First-principles data

| compound | case | method | remark | result |
|---|---|---|---|---|
| Mo(PF$_{3}$)$_{3}$ on the Mo/Si-terminated (110) surface of tetragonal MoSi$_{2}$ | - | optB88-vdW//rev-vdW-DF2 | the same calculation in rev-vdW-DF2 missed its lab check; a ligand is bound by another atom than usual | ΔE$_{form}$ (ref. Mo(s), HF(g), PH$_{3}$(g), H$_{2}$(g)) -7.99 eV |
| near-interface oxygen vacancy in a-La$_{2}$O$_{3}$/a-SiO$_{2}$ | with the Fermi level at the a-La$_{2}$O$_{3}$ VBM and O$_{2}$ molecules as reference state, 0.3 Å into a-SiO$_{2}$ from interface 1, bonds to 2 lanthanum and 1 silicon | HISS | one site in one model; not converged with the cell's size; not checked against measurements | E$_{f}$ (q = +2) 0.28 eV |
| adsorbed HCOO on Mo(321) with preadsorbed Cl at 7.2 atoms/nm² | periodic surface cell of 1.11 square nanometres | r²SCAN+rVV10//rev-vdW-DF2 | the same calculation in rev-vdW-DF2 missed its lab check on clean surfaces | formation energy referenced to gas-phase H$_{2}$O, CH$_{4}$ and H$_{2}$ 0.80 eV; change in adsorption energy relative to the clean surface (positive = weaker binding) 1.19 eV |
| interstitial H near the Al$_{2}$SiO$_{5}$/GaN(0001) interface | 2.5 Å into the amorphous Al2SiO5 from interface 1, the Ga face, (0001), of GaN against Al2SiO5, bonded to 1 O at charge +1, bonded to 1 Al + 1 Si at charge -1, Fermi level at the VBM of GaN, against H2 molecules | HISS | one site in one model; includes a wider rearrangement of the stack; not checked against measurements | E$_{f}$ (q = -1) 4.39 eV |
| atomic O adsorbed on Al-terminated γ-TiAl(110) precovered with 17.5 Al per nm² | periodic surface cell of 1.37 square nanometres | optB88-vdW//rev-vdW-DF2 | the same calculation in rev-vdW-DF2 missed its lab check on clean surfaces | energy of formation from H$_{2}$O(g) and H$_{2}$(g) -2.05 eV; change in adsorption energy relative to the clean surface (positive = weaker binding) 0.18 eV |
| interstitial H near the SiO$_{2}$/Si$_{0.75}$Ge$_{0.25}$(001) interface, with Si$_{0.75}$Ge$_{0.25}$ strained to match Si | 1.0 Å into the amorphous SiO2 from interface 2, bonded to 1 O at charge +1, bonded to 1 Si at charge -1, Fermi level at the VBM of Si0.75Ge0.25, against H2 molecules | HSE | one site in one model; its rebonding leaves an atom further out short of a bond; not checked against measurements | E$_{f}$ (q = 0) 1.37 eV |
| interstitial H near the HfO$_{2}$/GaN(0001) interface | 1.3 Å from interface 1 into the amorphous HfO$_{2}$, Ga-polar (0001) GaN/HfO$_{2}$, 1 O neighbours in charge state +1, 2 Hf in charge state -1, Fermi level at the valence-band maximum of GaN, referenced to H$_{2}$ molecules | r²SCAN | one site in one model; the H stays a proton, with its electrons on the stack's own atoms; not checked against measurements | E$_{f}$ (q = 0) 1.32 eV |
| interstitial Zn near the interface of amorphous Al2O3 on amorphous InGa3Zn2O8 | 1.6 Å into the amorphous Al2O3 from interface 2, bonded to 4 O at charge +2, Fermi level at the VBM of amorphous InGa3Zn2O8, against hcp Zn | HISS | one site in one model; a hybrid's energy for a metal is a doubtful reference; not checked against measurements | E$_{f}$ (q = +2) -7.34 eV |